The reaction GeH2(g) + Cl* → GeH2Cl* (insertion in a surface bond) at a surface Si atom on Si(001)-(2×1)-Cl surface (slab model with a 2.36 nm² lateral cell) was studied in RPBE//r2SCAN+rVV10 (remark: not checked against measurements), where its adsorption energy prior to reaction, negative for binding equals 0.30 eV and its overall reaction energy, from the separated reactants to the product equals -0.84 eV.
Within HSE06-D3(BJ)//r2SCAN+rVV10, the reaction O-H* + Si(nPr)Cl3 → O-SiCl3* + C3H8 (first ligand exchange) on non-crystalline SiO2 with 4.1 surface OH per nm² (slab model with a 1.45 nm² lateral cell) (remark: not checked against measurements; one patch of a glass that a learned potential made) is found to have an adsorption energy prior to reaction, negative for binding of -0.93 eV, an E(separated products) − E(separated reactants) of -1.47 eV, a reaction energy from separated reactants to adsorbed products, before desorption of -1.81 eV and a desorption energy of the gas-phase product of 0.35 eV.